We ran DFT (r2SCAN) on SrPd₂P₃ in P2₁/c and found that its mean atomic volume is 22 A^3/atom.

We ran DFT (r2SCAN) on CaCoGa₆ in P4/mmm (remark: metallic, and in good metals electrons carry most of the heat) and found that its bulk modulus divided by modulus of rigidity is 2.10, its longitudinal wave speed c_L is 4.65 km s⁻¹, its transverse sound velocity is 2.51 km s⁻¹, its Debye sound velocity v_D is 2.80 km s⁻¹, its Debye temperature (Θ_D) is 321 K and its theoretical minimum κ_L is 0.80 W/mK.

We ran DFT (r2SCAN) on Sc₄SiSeS₂ in P2/m and found that its position of the reflectivity dip is 720 nm and its reflectivity at the dip is 33 %.

We ran DFT (r2SCAN) on CaPdGa6 in P4/mmm and found that its average QTAIM atomic volume of Ca is 14.8 Å3, its average QTAIM atomic volume of Pd is 20.1 Å3 and its average QTAIM atomic volume of Ga is 19.2 Å3.